Task: estimate the B2GP-PLYP-D3(BJ)//ωB97X-D3(BJ) result for the gas-phase dissociative electron attachment e⁻ + SnMe(NH2) → SnMe⁻ + NH2 (remark: not checked against measurements).
Answer: thermochemical threshold at 0 K 2.40 eV

Task: estimate the BEEF-vdW on rev-vdW-DF2 geometries result for an ordered monolayer of the thiol C11H24OS (R-SH → RS* + H*, R = 11-hydroxyundecyl, H* on a surface anion) on bare monoclinic HfO2(-111) (4.58 molecules per nm², 2 per cell) (remark: this kind of calculation missed its lab check; such changes were mostly too negative; protons moved, so the layer isn't quite the equation's product).
Answer: work function shift relative to the uncoated surface, from the vacuum potential step in the absence of band bending 0.57 eV

Q: What does r2SCAN meta-GGA give for a Ga atom (bonded to 4 O and 1 H; to 4 O without the defect; 1.66 Å from the defect) at an O vacancy holding one H (charge -1; as H on metal; the missing O was bonded to 3 Ga; nearest metals Ga at 1.7 Å, Ga at 1.8 Å, Ga at 2.5 Å, Ga at 3.0 Å and Ga at 3.7 Å) in glassy Ga2O3 (remark: such values missed their lab check; a learned potential made the glass; metals trap two of the electrons, and in HSE06 such forms are almost never as stable as charge +1)?
A: The ⁷¹Ga NMR quadrupolar coupling parameter C_Q is 21.9 MHz and the η (EFG) is 0.63.

Q: What does PBEsol ΔSCF on r2SCAN+rVV10 geometries give for an Al atom (in C2H6Al; bonded to 2 C, and to 2 O of the surface) of the adsorbed product of the step O-SiMe3* + AlMe3 → O-AlMe2* + SiMe4 (earlier: SiMe3(NMe2) binds at O-H and loses NMe2 as HNMe2) on hydroxylated α-Al2O3(0001) surface with 15.3 bridging OH groups per nm² (coverage 0.73 per nm²) (remark: its lab check passed, but had no case like this; its calibration, in a metal, may not carry over; the product may have lower forms)?
A: The Al 2p3/2 core ionization energy (relative to the vacuum level of the surface with no adsorbate, calibrated using one experimental peak) is 77.13 eV.

Task: estimate the r2SCAN+rVV10 result for B-substituted wurtzite AlN (8.33% cation-site substitution) ((0001) film at -3% biaxial strain, one quasi-random Al44B4N48 cell).
Answer: average Born dynamical charge of Al transverse to the c axis 2.53 e, average Born effective charge of Al, ∥ c 2.66 e, average Born dynamical charge of B transverse to the c axis 2.29 e, average Born effective charge of B, ∥ c 2.42 e, average Born dynamical charge of N transverse to the c axis -2.51 e and average Born effective charge of N, ∥ c -2.64 e

Task: estimate the r2SCAN+rVV10 result for tetrakis(dimethylamido)titanium adsorbed on a full inhibitor layer of butanethiol (bound by BuSH + OH* → C4H9S* + H2O; 2.7 per nm²) on amorphous TiO2 with 4.1 OH per nm² (1.46 nm² cell) (remark: one patch of a glass that a learned potential made).
Answer: closest approach of the molecule's Ti to any inhibitor S atom 2.68 Å, shortest adsorbate–surface N–Ti distance (N of the adsorbate, Ti of the surface) 2.14 Å, height of the precursor's Ti relative to the undisturbed layer's topmost non-H atom -1.1 Å and sum of the Bader net atomic charges over the adsorbed molecule 0.14 e

Q: What does HSE06 hybrid DFT give for a Si dangling bond (backed by three Si, a centre of the Pb family) near the interface of Si(001) surface covered with Si4O5N2 (0.9 Å into the Si from interface 1, total charge +1, reaction: Si-H + H on an anion → bare Si + H2) (remark: one path at one site in one model; the H2 is bound to the site; this method missed its lab check)?
A: The initial-state energy EIS referenced to an isolated neutral DB, H2(g) and a hole at the silicon valence band edge is -0.60 eV, the energy of the transition state with respect to a lone neutral dangling bond, a free H2 molecule and a hole at the Si VBM is 0.49 eV and the relative energy of the final state (zero = isolated neutral dangling bond + H2 gas + hole at EV of Si) is 0.23 eV.

Task: estimate the r2SCAN + T-matrix and Boltzmann transport result for interstitial Mg in β-Si3N4 (P63/m) (charge +2, no free-carrier scattering, 1e20 defects/cm³, averaged over directions) (remark: this method missed its lab check on dopants that give free carriers; the defect's scattering is probably a little low; this method makes the pure crystal's conductivity far too high; rough, as an atom is too loosely held to be harmonic).
Answer: lattice thermal conductivity at 300 K with defect scattering from force-constant changes only (defect mass neglected) 160 W/(m·K)

Q: What does transition-state theory on HSE06-D3(BJ)//r2SCAN+rVV10 give for tris(cyclopentadienyl)lanthanum adsorbed on amorphous SiO2 surface with an OH density of 4.1 nm⁻² (1.45 nm² cell) (remark: not checked against measurements; one patch of a glass that a learned potential made; the slab has a lower form)?
A: The Arrhenius E_des for intact molecular desorption at 250 °C is 1.49 eV, the log10 of the rate coefficient for molecular desorption in s⁻¹ at 150 °C is 0.2, the log10 of the rate coefficient for molecular desorption in s⁻¹ at 250 °C is 3.6, the log10 of the rate coefficient for molecular desorption in s⁻¹ at 350 °C is 5.9 and the log10 of the rate coefficient for molecular desorption in s⁻¹ at 450 °C is 7.5.

Q: What does harmonic transition-state theory on optB88-vdW//rev-vdW-DF2 give for the decomposition of chemisorbed or physisorbed CH3NH2 to surface-bound CH3NH and H on N/Ti-terminated TiN(100) (remark: the same calculation in rev-vdW-DF2 missed its lab check on barriers)?
A: The log10 of the forward rate constant in s⁻¹ at 200 °C is 2.6, the log10 of the forward rate constant in s⁻¹ at 300 °C is 4.4, the log10 of the forward rate constant in s⁻¹ at 400 °C is 5.7, the lg(k_rev/s⁻¹) at 300 °C, site-normalised, unit coverages is 7.6 and the log10 γ at 300 °C, γ = reaction probability per gas-surface collision is -3.4.

Q: What does PBE0-D3(BJ)/SMD//B3LYP-D4 give for the aqueous hydrolysis of the Si-N bond of Si(OH)3-NH2 (Si3N4 cluster model) assisted by F⁻ (3 further explicit waters, etchant at 1 mol/L, associative path) (remark: this method missed its lab check; a lower path may exist; ωB97M-V's Si-N barriers are far below those from measured etch rates)?
A: The activation free energy at 25 °C (largest rise from the reactants or any earlier minimum) is 57.2 kJ/mol and the common logarithm of the transition-state theory (TST) rate per bond per second in 1 molar etchant at 25 °C is 2.8.

Task: estimate the r2SCAN meta-GGA result for oxygen vacancy (V_O) close to the interface between amorphous HfO2 and amorphous Al2O3 (1.9 Å into the amorphous HfO2 from interface 1, total charge 0, reaction: the O vacancy + H2 → 2 H on its cations) (remark: one path at one site in one model; only H's modes are counted; not checked against measurements).
Answer: zero-point energy correction to the forward activation energy, with hydrogen -0.028 eV, ZPE correction to the forward barrier (D) -0.020 eV, change in reverse barrier height due to zero-point energy, H case -0.022 eV, zero-point contribution to the barrier of the back reaction with deuterium -0.016 eV, zero-point energy correction to the reaction energy, with hydrogen -0.006 eV and zero-point vibrational energy (ZPVE) correction to the energy of reaction, deuterium case -0.004 eV

Task: estimate the r2SCAN meta-GGA result for an H atom (neighbours Zn at 1.64 Å (which has 3 O), In at 1.96 Å (5 O); nearest O at 2.74 and 2.74 Å) at interstitial H (charge -1; as H on metal; nearest metals Zn at 1.6 Å, In at 2.0 Å, Ga at 2.9 Å, Ga at 3.1 Å and In at 3.3 Å) in InGaZnO4 in a low-density amorphous state at 5.24 g/cm³ (remark: such values missed their lab check, which had only other elements; a learned potential made the glass; usually not the lowest form at this charge).
Answer: ²H quadrupole coupling constant C_Q 0.063 MHz and η (EFG) 0.32

Q: What does ωB97X-D3(BJ) give for the transition state of the gas-phase silylation Ir(acac)(CO)2 + SiH4 → Ir(SiH3)(CO)2 + Hacac (singlet path, step 2 of 2; Hacac: acetylacetone (enol), acac: acetylacetonate)?
A: The imaginary frequency magnitude is 701 cm^-1, the additional inter-reactant Ir–H bond distance is 1.72 Å, the Mayer bond order of the extra iridium–hydrogen bond connecting the two reactant fragments is 0.42 and the sum of Hirshfeld atomic charges Σq over the fragment from reactant 1 is 0.00 e.

Q: What does RPBE give for the Rh vacancy at the Al-terminated RhAl(100) surface (CsCl structure) (ideal cut, lowest-energy termination) (remark: not checked against measurements; uses lower magnetic states in which it wasn't relaxed; this ideal face wouldn't be stable in equilibrium)?
A: The effective formation energy at 300 °C relative to the stoichiometric bulk crystal is -0.17 eV.

Task: estimate the rev-vdW-DF2 result for an ordered monolayer of the alcohol C4H10O (R-OH → RO* + ½ H2, R = butyl) on unmodified cobalt (0001) (5.44 molecules per nm², 2 per cell) (remark: this kind of calculation missed its lab check; such changes were mostly too negative).
Answer: coating-induced work function change -2.03 eV

Q: What does r2SCAN with semicore states give for an O atom (bonded to 2 In and 1 Ga at 1.80 to 2.16 Å) in a-InGaZnO (In:Ga:Zn = 10:1:1) (defect-free, quenched sample 4) (remark: such values missed their lab check; a learned potential made the glass)?
A: The ¹⁷O NMR quadrupolar coupling parameter C_Q is 4.76 MHz.

Q: What does PBEsol (partly with r2SCAN force constants) + T-matrix and Boltzmann transport give for a Cl_P center in GaP (charge +2, no free-carrier scattering) (remark: the same calculation in r2SCAN missed its lab check on dopants that give free carriers; the defect's scattering is probably a little low)?
A: The 300 K lattice thermal conductivity at a defect density of 1E17 cm-3 is 96.3 W/(m·K), the lattice thermal conductivity κL (300 K, 1e18 defects/cm³) is 91.2 W/(m·K), the κL at 300 K with 1 × 10¹⁹ defects/cm³ is 69.1 W/(m·K), the κL at 300 K with 1 × 10²⁰ defects/cm³ is 35.4 W/(m·K) and the κph (T = 300 K, n_def = 1 × 10²¹ cm⁻³) is 14.5 W/(m·K).

Q: What does B2GP-PLYP-D3(BJ)//ωB97X-D3(BJ) give for the formation of the WBr3⁺/Br⁻ ion pair in electron collisions with free WBr4 molecules (remark: not checked against measurements; a ground state's spin is unsure)?
A: The thermochemical threshold at 0 K is 8.05 eV.

Task: estimate the ωB97M(2)//PBE0-D3(BJ) result for the gas-phase reaction PdCp(allyl) + NH3 → PdCp(NH2) + propene (remark: not checked against measurements; the saddle lies below the separated products; the barrier from the reactants' complex may be much higher).
Answer: apparent enthalpy barrier of the single step at 298 K, relative to infinitely separated reactants 109.0 kJ/mol

Q: What does LAK ΔSCF on r2SCAN geometries give for an O atom (neighbours Ga at 1.90 Å (which has 4 O), Ga at 1.93 Å (4 O), Ga at 1.98 Å (4 O); 3.88 Å from the defect) at an O vacancy (charge +2; the missing O was bonded to 3 Ga; nearest metals Ga at 2.0 Å, Ga at 2.1 Å, Ga at 2.5 Å, In at 3.0 Å and Ga at 3.3 Å) in a-In-Ga-O (cation ratio In:Ga = 1:5) (remark: not checked against measurements; a learned potential made the glass; without the cell's charged background, about 0.2 eV higher per unit of positive charge)?
A: The O 1s core-level binding energy shift relative to the O average in the defect-free film is 0.69 eV.

Q: What does B2GP-PLYP-D3(BJ)//ωB97X-D3(BJ) give for gaseous ZrF(NMe2)2⁻ (singlet, anion of: bis(dimethylamido)fluorozirconium)?
A: The electronic energy difference (triplet minus singlet) is 0.67 eV.

Task: estimate the r2SCAN+rVV10 result for pyridine adsorbed on fluorinated monoclinic ZrO2(-111), with 18.0 F per nm² (coverage 0.75 per nm², intact) (remark: not checked against measurements; the surface is metastable, as it has a lower form; a bond of the surface opens).
Answer: adsorption energy, defined as E(adsorbate/surface) − E(surface) − E(free adsorbate) -1.39 eV

Task: estimate the r2SCAN+rVV10 result for 2,2,6,6-tetramethyl-3,5-heptanedione (enol) adsorbed on Ru(0001), with a quarter layer of O in hcp hollows (2×2) (coverage 0.57 per nm², intact).
Answer: slab deformation energy 0.08 eV, adsorbate deformation energy 0.14 eV, adsorbate-surface interaction energy E_int at the adsorbed geometry -1.60 eV and adsorption energy contribution from nonlocal vdW correlation -0.94 eV